Calculated properties

Ag(Bi) in Zr₆BiSb (space group Pm3̄) (1 in 4) was studied in r2SCAN+SOC, where its density of electronic states g(E) within roughly 0.4 eV on either side of the Fermi level equals 1.190 states/eV per atom.
Ta(Sn) in Ti₃Sn (space group Pm3̄m) (1 in 8) was studied in r2SCAN+rVV10, where its density of electronic states g(E) within roughly 0.4 eV on either side of the Fermi level equals 1.238 states/eV per atom.
Within HSE06, Ir substituting for Co (next to 2 B) in Co21Ga2B6 (space group Fm-3m) (1 in 21) (remark: doubtful: the cell isn't fully relaxed) is found to have a density of electronic states g(E) within roughly 0.4 eV on either side of the Fermi level of 0.217 states/eV per atom, a spin polarization around the Fermi energy of -6.57 %, a total spin moment m_s of the cell of 35.26 μ_B and a maximum atom-resolved spin moment of 2.085 μ_B.
Zr substituting for Mn in MnB (space group Cmcm) (1 in 12) was studied in PBEsol, where its density of electronic states g(E) within roughly 0.4 eV on either side of the Fermi level equals 0.613 states/eV per atom, its spin polarization around the Fermi energy equals 16.41 %, its total spin moment m_s of the cell equals 16.55 μ_B and its maximum atom-resolved spin moment equals 1.733 μ_B.
Within PBEsol, neutral Va(Nb) in NbMo₂Pt (space group P4₂/mmc) (32-atom cell) is found to have a density of electronic states g(E) within roughly 0.4 eV on either side of the Fermi level of 1.064 states/eV per atom.
CaZnGe (space group P31m) was studied in HSE06, where its density of electronic states g(E) within roughly 0.4 eV on either side of the Fermi level equals 0.090 states/eV per atom.
Within HISS, Nb₃Co₄Ge₄ (space group Immm) is found to have a density of electronic states g(E) within roughly 0.4 eV on either side of the Fermi level of 0.344 states/eV per atom.
Within SCAN, neutral Oᵢ in LiPdH (space group P4/mmm) (48-atom cell) is found to have a density of electronic states g(E) within roughly 0.4 eV on either side of the Fermi level of 0.133 states/eV per atom.